Ru(0001) + 1.0 Cl nm⁻² (terrace), etch step *Ru + *Cl → RuCl(g) (the Ru is an adatom, and takes Cl from the terrace), A = 1.01 nm² per surface cell by RPBE//r²SCAN+rVV10 (remark: not checked against measurements; a structure isn't fully relaxed; its electronic state is in doubt) -> ΔE<sub>rxn</sub> (to adsorbed products) 0.27 eV
Si(111):F with a single F on every topmost Si atom, reacted HfCl4 (split into Cl3FHf (with F from the slab, on F) and Cl (on Si)), 0.87 nm⁻² coverage by r²SCAN on r²SCAN+rVV10 geometries (remark: an idealized termination; other products may be lower) -> vacuum level with the adsorbate relative to that of the adsorbate-free surface -0.06 eV
(101) facet of SiO<sub>2</sub> (α-cristobalite) terminated by NH<sub>2</sub> at an areal density of 4.9 nm⁻², band of the antisymmetric Hf-Cl stretch of Cl bonded to Hf (one mode per cell) at the reacting site after the step N-H* + HfCl4 → N-HfCl3* + HCl, A<sub>cell</sub> = 1.6 nm² by r²SCAN+rVV10 (remark: such values missed their lab check in r2SCAN+rVV10; one of several forms of this termination; the product may have lower forms; less sure, as it couples to atoms that were held) -> harmonic wavenumber 316 cm-1, vibrational wavenumber in the harmonic approximation with hydrogen exchanged for deuterium 314 cm-1
(100) face of rhodium with one tungsten atom incorporated substitutionally in its first atomic layer by BEEF-vdW on rescaled rev-vdW-DF2 geometries (remark: the same calculation in rev-vdW-DF2 missed its lab check on pure metals) -> energy to replace one rhodium atom with tungsten using the elemental solids as reservoirs 0.05 eV, seg. energy (ref. like site at depth 3.7 Å, negative favors this site) 0.87 eV
amorphous In-Ga-Zn oxide (In:Ga:Zn = 2:1:2), In atom (neighbours O at 2.09, 2.11, 2.15, 2.17 and 2.18 Å; nearest metal Zn at 2.99 Å), defect-free, quenched sample 3 by HSE06 ΔSCF on r²SCAN geometries (remark: not checked against measurements; a learned potential made the glass) -> In 3d BE shift vs. mean In BE of the defect-free film 0.06 eV
a-WO<sub>3</sub> with 4.1 OH/nm² (W native oxide model), reaction O-[C3H9Si]* + HfCl4 → O-HfCl3* + [C3H9Si]Cl at a full inhibitor layer of (dimethylamino)trimethylsilane (bound by SiMe3(NMe2) + H* → SiC3H9* + C2H7N; 2.7 per nm²), less one molecule per cell,, 1.46 nm² supercell, gas pressure 10 Pa by transition-state theory on optB88-vdW//r²SCAN+rVV10 (remark: not checked against measurements; one patch of a glass that a learned potential made; with estimated vibrations) -> log10(r<sub>net</sub> / s⁻¹) per site at 150 °C, competing reactions neglected -11.1, log10(r<sub>net</sub> / s⁻¹) per site at 250 °C, competing reactions neglected -8.8, log10(r<sub>net</sub> / s⁻¹) per site at 350 °C, competing reactions neglected -7.5
splitting of GaF<sub>2</sub>(H<sub>2</sub>O)-OGa(OH)<sub>2</sub>(H<sub>2</sub>O) (Ga<sub>2</sub>O<sub>3</sub> model cluster) at the Ga–O bond by H<sub>2</sub>O<sub>2</sub> (its O–O bond remaining unbroken) under aqueous conditions, 3 additional explicit waters, etchant concentration 1 mol/L, via initial coordination of the entering group to the metal by r²SCAN-D4/SMD//B3LYP-D4 (remark: this method missed its lab check; includes the metal's uptake of water; the metal may hold too few waters; forms with a further bridge, which can be much lower, were left out) -> G(reactant complex) − G(separated reactants) at 25 °C -28.6 kJ mol⁻¹, G(TS1) − G(separated reactants) for Ga–O formation at 25 °C -14.2 kJ mol⁻¹, free energy at 25 °C of the intermediate with the bond unbroken and a new non-aqua ligand on the metal centre, relative to the isolated reactants -26.6 kJ mol⁻¹, Gibbs free energy change ΔG on going from the separated reactants to the second TS (Ga–O scission) at 25 °C 13.4 kJ mol⁻¹, Gibbs free energy of the product complex relative to the separated reactants at 25 °C 4.4 kJ mol⁻¹
reaction of NbCl<sub>5</sub> with N<sub>2</sub>H<sub>4</sub> to form Nb(NH<sub>2</sub>NH)Cl<sub>4</sub> and HCl in the gas phase by ωB97X-D3(BJ) -> molar entropy of the transition structure for elementary step 2 of 2 on the singlet PES relative to the separated reactants (298 K, 1 bar) -170.9 J/(mol K), change in zero-point energy from the free reactants to the transition state of step 2 of 2 on the singlet surface -1.1 kJ mol⁻¹
amorphous Ga2O3, O atom (bonded to 4 Ga; to 3 Ga without the defect; 2.97 Å from the defect) at interstitial H (charge -1; as a hydroxyl; nearest metals Ga at 2.6 Å, Ga at 2.6 Å, Ga at 2.8 Å, Ga at 2.9 Å and Ga at 3.1 Å) by DFT (r2SCAN) (remark: such values missed their lab check; a learned potential made the glass; metals trap two of the electrons, and in HSE06 such forms are almost never as stable as charge +1; includes a lasting rearrangement of the glass) -> C_Q (e²qQ/h) of ¹⁷O 2.82 MHz, η<sub>Q</sub> 0.50
gas-phase reaction AlCl2(NHMe) → AlCl2 + NHMe by PBE0-D3(BJ) (remark: not checked against measurements) -> bond dissociation enthalpy (BDE) at 298 K 394.2 kJ mol⁻¹, ΔS of reaction at T = 298 K and p = 1 bar 174 J/(mol K)
a-Al<sub>2</sub>O<sub>3</sub> with OH coverage of 7.2 nm⁻², surface Al atom (bonded to 5 O, and to F of the adsorbate; 2.0 Å below the adsorbate-free surface's top heavy atom) beside intact adsorbed TaF5, 0.90 nm⁻² coverage by r²SCAN ΔSCF on r²SCAN+rVV10 geometries (remark: its lab check passed, but had no case like this; one small patch, and a learned potential made the glass; the surface is metastable, as it has a lower form; a bond of the surface opens) -> Al 2p3/2 chemical shift referenced to the substrate's own Al 2p3/2 line 0.50 eV, Al 2p3/2 core-level shift excluding final-state screening, relative to the same line of the substrate 0.33 eV, final-state term of ΔE<sub>B</sub>(Al 2p3/2) relative to the substrate peak 0.17 eV
O vacancy binding two H atoms in amorphous In-Ga-O (In:Ga = 3:1), averaged over sites by HISS + transition-state theory with r²SCAN prefactors (remark: a learned potential made the glass; not checked against measurements; in r2SCAN it would probably ionise first at some sites) -> log₁₀ Γ (Γ in s⁻¹), minimum-barrier H hop between metal sites, charge 0, T = 100 °C 1.6, log₁₀ Γ (Γ in s⁻¹), minimum-barrier H hop between metal sites, charge 0, T = 250 °C 4.9, log₁₀ Γ (Γ in s⁻¹), minimum-barrier H hop between metal sites, charge 0, T = 400 °C 6.8
HF-aided breaking of the Si-Cl bond of SiH<sub>3</sub>-Cl by H2O under aqueous conditions, 3 additional explicit water molecules, 1 M etchant, associative mechanism by PBE0-D3(BJ)/SMD//B3LYP-D4 (remark: this method missed its lab check) -> Gibbs free energy barrier at 25 °C (largest rise from the reactants or any preceding minimum) 27.7 kJ mol⁻¹, log10 of the per-bond transition state theory rate in s⁻¹ at 25 °C in 1 M etchant 7.9
isolated system of one neutral zirconium atom and one neutral bismuth atom, lowest state found, E(AB) − E(A) − E(B) by scalar-relativistic ωB97M-V (remark: not checked against measurements) -> V(r = 0.35 Å) 11118.2 eV, V(r = 0.4 Å) 7656.2 eV, V(r = 0.45 Å) 5363.6 eV, V(r = 0.5 Å) 3849.4 eV, V(r = 0.6 Å) 2133.9 eV, V(r = 0.7 Å) 1257.0 eV
m-HfO<sub>2</sub>, F<sub>i</sub>-F<sub>O</sub> associate, charge -1, spin 1/2, on the O site with 3 Hf at a mean 2.08 Å, about C1 symmetry, nucleus: Hf with 7 O at 2.04 to 2.21 Å, 4.06 Å from the atom with the most spin by PBEsol on HSE06 geometries -> Voronoi atomic spin population ρ 0.023 electrons
a parallel bilayer of WS2 in AbA BcB stacking, sites lettered from the bottom, anions in capitals, in an applied vertical field D/ε0, positive upward, atoms held fixed by r²SCAN+rVV10 (remark: not checked against measurements) -> out-of-plane electronic polarisability per unit area over ε_0 (gradient of the potential step against field) 10.18 Å